Calculated properties

Q: What does DFT (PBEsol) give for Ta2NbPAs2 (Pm)?
A: The average As-site bond length (5 nearest neighbors) is 2.674 Å.

Q: What does r2SCAN meta-GGA give for monoclinic TaNbAs$_2$O$_{10}$ (Pm)?
A: The average As-site bond length (5 nearest neighbors) is 1.836 Å.